DFT results

HSE06 on r2SCAN geometries gives an O atom (bonded to 1 In, 2 Ga and 1 Zn; 2.77 Å from the defect) at an O vacancy holding one H (charge -1; as H on metal; the missing O was bonded to 3 In; nearest metals In at 1.6 Å, In at 2.1 Å, In at 2.2 Å, Ga at 2.9 Å and Ga at 3.5 Å) in amorphous InGaZnO<sub>4</sub> generated with a cooling rate of 3 K/ps (remark: such values missed their lab check; a learned potential made the glass; metals trap two of the electrons, and in HSE06 such forms are almost never as stable as charge +1) a quadrupole coupling C_Q of ¹⁷O of 5.07 MHz.
HSE06 on r2SCAN geometries gives an O atom (bonded to 2 In and 2 Zn; 3.17 Å from the defect) at an O vacancy holding one H (charge +1; as H on metal; the missing O was bonded to 2 In and 2 Zn; nearest metals Zn at 1.8 Å, Zn at 1.9 Å, In at 2.2 Å, In at 2.6 Å and Ga at 3.4 Å) in a-InGaZnO (In:Ga:Zn = 2:1:2) (remark: such values missed their lab check; a learned potential made the glass) a quadrupole coupling C_Q of ¹⁷O of 1.99 MHz.
r2SCAN meta-GGA gives an O atom (bonded to 1 In and 2 Zn; to 2 In and 2 Zn without the defect; 1.88 Å from the defect) at interstitial H (charge -1; as a hydroxyl; nearest metals Zn at 2.5 Å, In at 2.5 Å, In at 2.5 Å, In at 2.7 Å and Zn at 2.9 Å) in a-InGaZnO (In:Ga:Zn = 4:2:3) (remark: such values missed their lab check; a learned potential made the glass; it may ionize in a larger cell; metals trap two of the electrons, and in HSE06 such forms are almost never as stable as charge +1) a quadrupole coupling C_Q of ¹⁷O of -2.07 MHz and a field-gradient asymmetry η of 0.23.
HSE06 on r2SCAN geometries predicts that an O atom (bonded to 2 Ga and 1 Zn; 3.39 Å from the defect) at interstitial H (charge -1; as H on metal; nearest metals Zn at 1.6 Å, In at 2.1 Å, Ga at 2.4 Å, Ga at 3.1 Å and Ga at 3.2 Å) in amorphous In-Ga-Zn oxide (In:Ga:Zn = 1:3:2) (remark: such values missed their lab check; a learned potential made the glass; usually not the lowest form at this charge; includes a lasting rearrangement of the glass) has a quadrupole coupling C_Q of ¹⁷O of 5.96 MHz.